Calculated properties

Calculations on a surface Co atom (bonded to H and 9 Co; level with the adsorbate-free surface's top heavy atom; one of 2 alike) beside the adsorbed product of the step NH3 → NH2* + H* (NH3 dissociates at a bond to H) on bare Co(0001) (coverage 1.19 per nm²) with RPBE ΔSCF on r2SCAN+rVV10 geometries (remark: the product may have lower forms; about the mean of a spin-split line) yield a Co 2p3/2 chemical shift referenced to the substrate's own Co 2p3/2 line of -0.14 eV.